Computed values

Be3GePN5 [No. 4], temperature: 300 by r2SCAN meta-GGA -> κ_ph ∥ c (300 K, BTE, r2SCAN) 44.99 W/(m·K)
MnSiB [No. 107], temperature: 300, grain: 20 by r2SCAN meta-GGA -> κ_ph ∥ c (300 K, BTE, r2SCAN) 24.54 W/(m·K)
MgAl4SiP6 [C222], temperature: 300 by r2SCAN meta-GGA -> κ_ph ∥ c (300 K, BTE, r2SCAN) 52.12 W/(m·K)
K2GaAlSn4 [No. 9], temperature: 300 by r2SCAN meta-GGA -> κ_ph ∥ c (300 K, BTE, r2SCAN) 0.80 W/(m·K)
ZnBe3Se4 [P63mc], temperature: 300 by r2SCAN meta-GGA -> κ_ph ∥ c (300 K, BTE, r2SCAN) 24.31 W/(m·K)
BiSbSe3S [No. 8], temperature: 300 by r2SCAN+rVV10 -> κ_ph ∥ c (300 K, BTE, r2SCAN) 0.55 W/(m·K)
MgSi11C11 [No. 156], temperature: 300 by r2SCAN meta-GGA -> κ_ph ∥ c (300 K, BTE, r2SCAN) 53.14 W/(m·K)
tungsten(VI) oxide [No. 27], temperature: 300 by r2SCAN meta-GGA -> κ_ph ∥ c (300 K, BTE, r2SCAN) 2.60 W/(m·K)
MgZnTe2 [No. 115], temperature: 300 by r2SCAN+rVV10 -> κ_ph ∥ c (300 K, BTE, r2SCAN) 10.54 W/(m·K), increase in lattice thermal conductivity on isotopic purification at 300 K (dispersion-corrected r2SCAN) 3.7 %
Ba2Sn [Fm-3m], temperature: 300 by r2SCAN meta-GGA -> κ_ph ∥ c (300 K, BTE, r2SCAN) 2.28 W/(m·K)
CuGaTeS [No. 9], temperature: 300 by r2SCAN meta-GGA -> κ_ph ∥ c (300 K, BTE, r2SCAN) 8.90 W/(m·K)
Zn2Ga2O5 [No. 44], temperature: 300 by r2SCAN meta-GGA -> κ_ph ∥ c (300 K, BTE, r2SCAN) 11.94 W/(m·K)
PbBe15O16 [P3], temperature: 300 by r2SCAN meta-GGA -> κ_ph ∥ c (300 K, BTE, r2SCAN) 5.17 W/(m·K)
HgCdAs2P2 [P41], temperature: 300 by r2SCAN meta-GGA -> κ_ph ∥ c (300 K, BTE, r2SCAN) 1.29 W/(m·K)
WMoO6 [No. 146], temperature: 300 by r2SCAN meta-GGA -> κ_ph ∥ c (300 K, BTE, r2SCAN) 4.49 W/(m·K)
ZnPt3O7 [No. 148], temperature: 300 by r2SCAN meta-GGA -> κ_ph ∥ c (300 K, BTE, r2SCAN) 7.77 W/(m·K)
InGa7Se11 [P1], temperature: 300 by r2SCAN+rVV10 -> κ_ph ∥ c (300 K, BTE, r2SCAN) 1.25 W/(m·K)
ScAl(BO3)2 [R-3], temperature: 300, grain: 20 by r2SCAN meta-GGA -> κ_ph ∥ c (300 K, BTE, r2SCAN) 18.85 W/(m·K)
GaGeAs [No. 156], temperature: 300 by r2SCAN+rVV10 -> κ_ph ∥ c (300 K, BTE, r2SCAN) 37.85 W/(m·K)
monoclinic lanthanum tantalate, temperature: 300 by r2SCAN meta-GGA -> κ_ph ∥ c (300 K, BTE, r2SCAN) 4.11 W/(m·K)
CsZnGaTe3 [No. 15], temperature: 300 by r2SCAN meta-GGA -> κ_ph ∥ c (300 K, BTE, r2SCAN) 0.26 W/(m·K)
ZrSn2O6 [No. 65], temperature: 300 by r2SCAN meta-GGA -> κ_ph ∥ c (300 K, BTE, r2SCAN) 37.08 W/(m·K)
Cu3In3Se2S4 [No. 115], temperature: 300 by r2SCAN meta-GGA -> κ_ph ∥ c (300 K, BTE, r2SCAN) 5.59 W/(m·K)
KAuAl2Te4 [No. 142], temperature: 300 by r2SCAN meta-GGA -> κ_ph ∥ c (300 K, BTE, r2SCAN) 0.38 W/(m·K)